Simulation summary

GeC<sub>3</sub> (P-4m2)
functional: DFT (PBEsol)
remark: doubtful: the cell and its end members may not have kept one structure
mixing enthalpy (reference states: C and Ge, both in space group Fd-3m): 835.8 meV/atom

3C-GeC
functional: GFN1-xTB (tight binding)
mixing enthalpy (reference states: C and Ge, both in space group Fd-3m): 1050 meV/atom